First-principles data

An atomically thin sheet of monoclinic WNbS3Se (C2/m, #12) (2-layer stack) was studied in PBE+D3(BJ), where its work function Φ equals 5.88 eV.
A (110)-oriented film of LiI (~10 Å thick, outermost Li replaced by Cu) was studied in PBEsol, where its EA equals 4.20 eV.